DFT results

crystal & symmetry & system & method & result & expt. \\
\hline
Pb₇SnS₆Se₂ & #10 & ε_biax = +3% in the (100) plane & LAK & calculated band gap 0.59 eV & - \\
Lu2ScAlO6 & C2/m & - & MACE-MPA-0 (machine-learned potential) & bulk modulus B 170 GPa & - \\
Y₃GaSe₄S₂ & #1 & under biaxial strain of +3.6% in the (001) plane, other dimensions fixed & PBEsol & elastic strain energy 24.02 meV/atom; average in-plane stress (tensile positive) 4.284 GPa & - \\
Mn3Co4Ga & P4/mmm & - & SOGGA & average volume per atom 11.1 A^3/atom & - \\
HgSnBi₂ & #225 & - & PET-OMAD-S (machine-learned potential) & average volume per atom 27.2 A^3/atom & - \\
B₅NPAs₃ & #44 & - & r2SCAN & calculated min. direct gap 0.604 eV & - \\
Mg₂CdZn₂Se₅ & #119 & uniaxial [100] strain of +1.2% & r2SCANh & calculated min. direct gap 2.632 eV & - \\
BaCaCu₈Sb₄ & #12 & - & MACE-MPA-0 (machine-learned potential) & bulk modulus B 50 GPa & - \\
Ba₅Mg & #12 & - & PET-OMat-S (machine-learned potential) & lowest q = 0 optical phonon frequency ν_opt (minus sign if imaginary) 35.84 cm-1 & - \\
alpha-iron & - & - & r2SCAN & D(E) averaged from about 0.2 eV below to about 0.2 eV above EF 0.755 states/eV per atom; average vF 4.447 10⁵ m/s; spin polarization P close to the Fermi level -67.17 %; G_Hill 66.60 GPa; VRH-averaged elastic modulus E 178.5 GPa; elastic tensor component C11 233.4 GPa & shear modulus = 81 GPa (bcc), Young's modulus = 211 GPa (electrolytic iron), C11 = 237 GPa (bcc, 250 K) \\
Pb₃SnS₄ & #15 & uniaxial [001] strain of -1.5% & HSE06 & b-axis length 8.418 angstrom; c 7.151 angstrom; theoretical density 6.958 g/cm³; ⟨dNN⟩ 2.924 angstrom; average strain perpendicular to the loading direction 0.462 % & - \\
rhombohedral lanthanum aluminate & #167 & shear strain of +4.5% between the [0001] and [112̄0] directions & r2SCAN & ⟨dNN⟩ 2.016 angstrom; shortest La–neighbor distance in the first coordination shell 2.508 angstrom; longest La bond length in the first coordination shell 2.945 angstrom & - \\